Compound & Space group & Functional & Result \\
\hline
Ni6Cu5Sb & P2/m, monoclinic & r²SCAN & formation enthalpy 0.02 eV per atom \\
Cu2FeCl6 & Ima2, orthorhombic & r²SCAN+U+rVV10 & mean Bader charge on copper atoms 0.82 e; mean Bader charge on iron atoms 1.62 e; mean Bader charge on chlorine atoms -0.54 e \\